{"formula": "Hf-doped wurtzite Zn0.67Mg0.33O with Hf on 2.08% of cation sites and charge-compensating vacancies on 2.08% of cation sites", "case": "σ = 0, single SQS configuration, Zn30Mg16HfO48", "xc": "LDA", "remark": "not checked against measurements", "electromechanical coupling kt² [%]": 20.9}